{"formula": "WTe3Se8", "sg": "R-3m", "xc": "r2SCAN+rVV10", "cell parameter a [angstrom]": 7.890, "unit-cell edge length c [angstrom]": 18.15, "mass density [g/cm3]": 6.101, "mean nearest-neighbour distance [angstrom]": 2.645, "shortest Te nearest-neighbour distance [angstrom]": 2.808, "d_max from Te to its first coordination shell [angstrom]": 2.813}
{"formula": "Ti3Mo2Si2C7", "sg": "R3m, #160", "case": "-1.5% equibiaxial strain in (0001)", "xc": "r2SCAN meta-GGA", "cell parameter a [angstrom]": 3.170, "unit-cell edge length c [angstrom]": 57.96, "mass density [g/cm3]": 4.700, "mean nearest-neighbour distance [angstrom]": 1.956, "shortest Ti nearest-neighbour distance [angstrom]": 1.990, "d_max from Ti to its first coordination shell [angstrom]": 2.104}
{"formula": "ordered In0.75Al0.25As", "sg": "I-42m, #121", "xc": "r2SCAN meta-GGA", "cell parameter a [angstrom]": 5.997, "unit-cell edge length c [angstrom]": 11.98, "mass density [g/cm3]": 5.175, "mean nearest-neighbour distance [angstrom]": 2.533}
{"formula": "chalcopyrite CuInSe2", "sg": "I-42d, #122", "case": "under uniaxial strain of +0.8% in the [110] direction", "xc": "r2SCAN meta-GGA", "cell parameter a [angstrom]": 5.827, "unit-cell edge length c [angstrom]": 11.61, "mass density [g/cm3]": 5.667, "mean nearest-neighbour distance [angstrom]": 2.473, "shortest Cu nearest-neighbour distance [angstrom]": 2.424, "d_max from Cu to its first coordination shell [angstrom]": 2.426, "experiment": "unstrained CuInSe2 (I-42d): density 5.75 g/cm³; unstrained CuInSe2 (chalcopyrite, I-42d): a = 5.789, c = 11.612 Å (298 K)"}
{"formula": "AlBNP", "sg": "P3m1", "xc": "r2SCAN meta-GGA", "cell parameter a [angstrom]": 3.157, "unit-cell edge length c [angstrom]": 5.305, "mass density [g/cm3]": 3.001, "mean nearest-neighbour distance [angstrom]": 1.772, "shortest N nearest-neighbour distance [angstrom]": 1.607, "d_max from N to its first coordination shell [angstrom]": 1.607}
{"formula": "Mn2RuC6N6", "sg": "P-31m, #162", "xc": "r2SCAN meta-GGA", "remark": "not the ground state", "cell parameter a [angstrom]": 6.042, "unit-cell edge length c [angstrom]": 6.718, "mass density [g/cm3]": 2.870, "mean nearest-neighbour distance [angstrom]": 1.372}
{"formula": "InAl2P2Sb", "sg": "P3m1, #156", "xc": "r2SCAN meta-GGA", "cell parameter a [angstrom]": 4.099, "unit-cell edge length c [angstrom]": 10.24, "mass density [g/cm3]": 3.929, "mean nearest-neighbour distance [angstrom]": 2.479, "shortest In nearest-neighbour distance [angstrom]": 2.544, "d_max from In to its first coordination shell [angstrom]": 2.699}
{"formula": "FeAl", "sg": "Imma", "case": "+2% biaxial strain in the (001) plane", "xc": "r2SCAN meta-GGA", "cell parameter a [angstrom]": 3.197, "length of lattice vector b [angstrom]": 4.092, "unit-cell edge length c [angstrom]": 8.001, "mass density [g/cm3]": 5.256, "mean nearest-neighbour distance [angstrom]": 2.489, "shortest Fe nearest-neighbour distance [angstrom]": 2.405, "experiment": "unstrained FeAl (Pm-3m): density 5.56 g/cm³"}